According to hybrid DFT (HSE06), Sr$_{2}$B$_{2}$O$_{5}$ in P$\bar{1}$, no. 2 has a calculated band gap of 5.77 eV.
As measured, LiYF4 (I41/a) has a band gap of 10.0 eV (scheelite). At the hybrid DFT (HSE06) level, LiYF4 in I41/a shows a calculated band gap of 10.33 eV.